HSE03 gives a substitutional Br impurity at the Te site (BrTe) in Ag3SiTe4 (I-42m) (1 out of 16) an electronic density of states near the Fermi level (within about 0.4 eV) of 0.438 states/eV per atom.
HSE06 hybrid DFT predicts that Ti3VGeSi7 (P2) has an electronic density of states near the Fermi level (within about 0.4 eV) of 0.246 states/eV per atom.
HISS gives a neutral Cr vacancy in CrAl7 (Fm-3m) (32-atom cell) an electronic density of states near the Fermi level (within about 0.4 eV) of 0.289 states/eV per atom, a spin polarization near EF of 6.62 %, a total magnetic moment per cell of 11.54 Bohr magnetons and a max. atomic spin moment ms of 3.827 Bohr magnetons.
HISS predicts that Si substituting for Au in AuIn2 (Fm-3m) (1 in 8) has an electronic density of states near the Fermi level (within about 0.4 eV) of 0.298 states/eV per atom.
r2SCAN meta-GGA predicts that a neutral Mg vacancy (VMg) in MgWPd6 (P4/mmm) (simulation box of 32 atoms) has an electronic density of states near the Fermi level (within about 0.4 eV) of 0.448 states/eV per atom.
HSEsol gives neutral In on the Zn site (InZn) (site 3 of 3) in Zn12In (C2/m) (simulation box of 26 atoms) an electronic density of states near the Fermi level (within about 0.4 eV) of 0.267 states/eV per atom.
SOGGA predicts that a substitutional Bi impurity at the Si site (BiSi) (site 4 of 4) in Ti4RuNi3Si4 (Pm) (1 out of 8) has an electronic density of states near the Fermi level (within about 0.4 eV) of 0.678 states/eV per atom.
HSE12s gives TiNi2Ga (P4/mmm) an electronic density of states near the Fermi level (within about 0.4 eV) of 0.469 states/eV per atom.
v2-sregTM gives Ti3Al3Si2C4 (P-3m1) an electronic density of states near the Fermi level (within about 0.4 eV) of 0.262 states/eV per atom.
HSE06 hybrid DFT predicts that Ca2PdCuP2 (P-6m2) (remark: doubtful) has an electronic density of states near the Fermi level (within about 0.4 eV) of 0.177 states/eV per atom.
GGA-PBEsol predicts that ordered Ta0.5Nb0.5Au2 (Cmmm) has an electronic density of states near the Fermi level (within about 0.4 eV) of 0.338 states/eV per atom, a GH of 75.16 GPa, a VRH Young's modulus of 201.7 GPa, a mixing enthalpy with respect to P6/mmm NbAu2 and P6/mmm TaAu2 of -2.459 meV per atom, a Poisson's ratio (Hill) of 0.342 and a polycrystalline longitudinal sound velocity of 4.231 km/s.
r2SCAN+SOC predicts that a substitutional Si impurity at the Sb site (Si_Sb) in V6GeSb (Pm-3) (1 out of 4) has an electronic density of states near the Fermi level (within about 0.4 eV) of 1.066 states/eV per atom.
WC predicts that Hf6In2N (P-3m1) has an electronic density of states near the Fermi level (within about 0.4 eV) of 0.871 states/eV per atom.
DFT-LDA predicts that a substitutional As impurity at the Si site (AsSi) (6-fold site) in TiTaSi (P31m) (1 out of 9) (remark: doubtful: the average over energy may be far from the value at the Fermi level itself, and can even change the other way) has an electronic density of states near the Fermi level (within about 0.4 eV) of 0.823 states/eV per atom.
SCAN predicts that a neutral Al vacancy (VAl) in PtAuAl4 (P4/mmm) (simulation box of 24 atoms) has an electronic density of states near the Fermi level (within about 0.4 eV) of 0.332 states/eV per atom.
GGA-PBEsol predicts that Pd6SiSb2 (P31m) has an electronic density of states near the Fermi level (within about 0.4 eV) of 0.334 states/eV per atom.
r2SCAN meta-GGA gives CsCl-type LiPb an electronic density of states near the Fermi level (within about 0.4 eV) of 0.330 states/eV per atom.
GGA-PBEsol gives a substitutional S impurity at the N site (SN) in LaRh2B2N (I4/mmm) (1 out of 5) an electronic density of states near the Fermi level (within about 0.4 eV) of 0.190 states/eV per atom.
rev-vdW-DF2 predicts that Ba2SnBi2 (P4/mbm) has an electronic density of states near the Fermi level (within about 0.4 eV) of 0.486 states/eV per atom.
r2SCAN+rVV10 predicts that TiSn2PtSe8 (P2/m) has an electronic density of states near the Fermi level (within about 0.4 eV) of 0.243 states/eV per atom.
r2SCAN-L predicts that Ba2Mg6Ge3 (P31m) has an electronic density of states near the Fermi level (within about 0.4 eV) of 0.370 states/eV per atom.
AM05 gives a neutral Zn vacancy (VZn) in Ni3ZnSi2 (P6/mmm) (simulation box of 36 atoms) an electronic density of states near the Fermi level (within about 0.4 eV) of 0.461 states/eV per atom.
rev-vdW-DF2 gives a neutral Ru vacancy (8-fold site) in TiTaRu2 (Cmmm) (24-atom cell) an electronic density of states near the Fermi level (within about 0.4 eV) of 0.755 states/eV per atom.
HSE06 hybrid DFT gives a substitutional As impurity at the Te site (AsTe) in Cu2CdGeSe2Te2 (Fmm2) (1 out of 8) an electronic density of states near the Fermi level (within about 0.4 eV) of 0.178 states/eV per atom.